Within DFT (r2SCAN), a neutral Al-on-As antisite (site 6 of 6) in In2Ga3AlAs6 (P1) (24-atom cell) (remark: doubtful: the moment doesn't fit the electron count, so bands are partly filled on this k-mesh) is found to have a theoretical energy gap between occupied and unoccupied states of 0.000 eV.
Experimentally, undoped MoTe2 (2H, P63/mmc) has a band gap of 1.0 eV. Within rev-vdW-DF2, Sb substituting for Te in 2H-MoTe2 (P63/mmc) (25% Sb) is found to have a theoretical energy gap between occupied and unoccupied states of 0.000 eV and a theoretical widest band gap in the vicinity of the Fermi level of 0.435 eV.
Within DFT (PBE), a neutral native P interstitial in GaAlNP (#156) (32-atom simulation cell, +0.8% equibiaxial strain parallel to (0001)) (remark: doubtful: the moment doesn't fit the electron count, so bands are partly filled on this k-mesh) is found to have a theoretical energy gap between occupied and unoccupied states of 0.000 eV.
Within DFT (PBEsol), B at the Si position (site 1 of 15) in ordered Ge0.0625Si0.9375 (#156) (1 of 45 replaced) is found to have a theoretical energy gap between occupied and unoccupied states of 0.000 eV.